Simulation summary

Formula	Case	Theory	Remark	Result
amorphous InZnO_x (In/Zn = 1/3)	Zn atom (bonded to 4 O; 3.17 Å from the defect) at interstitial H (charge +1; as a hydroxyl; nearest metals Zn at 2.4 Å, Zn at 2.5 Å, In at 2.6 Å, In at 2.9 Å and Zn at 2.9 Å)	DFT (r2SCAN)	such values missed their lab check; a learned potential made the glass; includes a lasting rearrangement of the glass	quadrupole coupling C_Q of ⁶⁷Zn -9.4 MHz; field-gradient asymmetry η 0.61
amorphous InZnO_x (In/Zn = 1/5)	Zn atom (bonded to 4 O; 3.56 Å from the defect) at an O vacancy (charge +2; the missing O was bonded to 1 In and 3 Zn; nearest metals Zn at 2.0 Å, Zn at 2.2 Å, Zn at 2.5 Å, In at 2.6 Å and In at 3.3 Å)	LAK on r2SCAN geometries	such values missed their lab check; a learned potential made the glass	quadrupole coupling C_Q of ⁶⁷Zn 28.3 MHz
amorphous Ga-Zn oxide (Ga:Zn = 1:5)	Zn atom (bonded to 4 O; 3.53 Å from the defect) at an O vacancy holding one H (charge +1; as H on metal; the missing O was bonded to 4 Zn; nearest metals Zn at 1.6 Å, Zn at 2.0 Å, Zn at 2.1 Å, Zn at 2.9 Å and Zn at 3.5 Å)	DFT (r2SCAN)	such values missed their lab check; a learned potential made the glass	quadrupole coupling C_Q of ⁶⁷Zn 14.4 MHz; field-gradient asymmetry η 0.59
amorphous Ga-Zn oxide (Ga:Zn = 1:2)	Zn atom (bonded to 4 O at 1.88 to 2.12 Å), defect-free, quenched sample 3	r2SCAN with semicore states	such values missed their lab check; a learned potential made the glass	quadrupole coupling C_Q of ⁶⁷Zn 29.7 MHz
amorphous InZnO_x (In/Zn = 1/2)	Zn atom (bonded to 4 O; 2.27 Å from the defect) at interstitial H (charge +1; as a hydroxyl; nearest metals Zn at 2.3 Å, Zn at 2.4 Å, Zn at 2.5 Å, In at 2.6 Å and Zn at 2.7 Å)	HSE06 on r2SCAN geometries	such values missed their lab check; a learned potential made the glass; includes a lasting rearrangement of the glass	quadrupole coupling C_Q of ⁶⁷Zn 31.0 MHz
amorphous In-Ga-Zn oxide (In:Ga:Zn = 2:1:2)	Zn atom (bonded to 4 O; 3.29 Å from the defect) at an O vacancy holding one H (charge -1; as H on metal; the missing O was bonded to 1 Ga and 3 Zn; nearest metals Zn at 1.7 Å, Ga at 2.1 Å, Zn at 2.5 Å, Zn at 2.8 Å and In at 2.8 Å)	DFT (r2SCAN)	such values missed their lab check; a learned potential made the glass; it may ionize in a larger cell; metals trap two of the electrons, and in HSE06 such forms are almost never as stable as charge +1	quadrupole coupling C_Q of ⁶⁷Zn -22.3 MHz; field-gradient asymmetry η 0.48
amorphous GaZnO_x (Ga/Zn = 1/1)	Zn atom (bonded to 4 O; 3.46 Å from the defect) at an O vacancy (charge 0; the missing O was bonded to 2 Ga and 1 Zn; nearest metals Ga at 1.2 Å, Ga at 1.6 Å, Zn at 2.1 Å, Zn at 2.8 Å and Ga at 3.2 Å)	DFT (r2SCAN)	such values missed their lab check; a learned potential made the glass	quadrupole coupling C_Q of ⁶⁷Zn -28.3 MHz; field-gradient asymmetry η 0.80
amorphous In-Ga-Zn oxide (In:Ga:Zn = 2:1:3)	Zn atom (bonded to 4 O; 3.83 Å from the defect) at interstitial H (charge -1; as a hydroxyl; nearest metals Zn at 2.3 Å, Zn at 2.4 Å, Ga at 2.7 Å, Zn at 2.9 Å and Ga at 3.0 Å)	DFT (r2SCAN)	such values missed their lab check; a learned potential made the glass; it may ionize in a larger cell; metals trap two of the electrons, and in HSE06 such forms are almost never as stable as charge +1; the sign means little, as η is near 1	quadrupole coupling C_Q of ⁶⁷Zn -23.1 MHz; field-gradient asymmetry η 0.96